Calculated properties

According to LAK on r2SCAN geometries, an H atom (neighbours In at 1.78 Å (which has 4 O), In at 2.17 Å (5 O); nearest O at 2.44 and 2.71 Å) at an O vacancy holding two H (charge 0; as two H on metals; the missing O was bonded to 1 In, 1 Ga and 1 Zn; nearest metals Ga at 1.9 Å, Zn at 2.3 Å, In at 2.5 Å, Ga at 2.8 Å and Ga at 3.1 Å) in a-InGaZnO4 (remark: such values missed their lab check, which had only other elements; a learned potential made the glass; includes a lasting rearrangement of the glass) has a ²H quadrupolar coupling constant (C_Q) of 0.060 MHz and a ηQ of 0.11.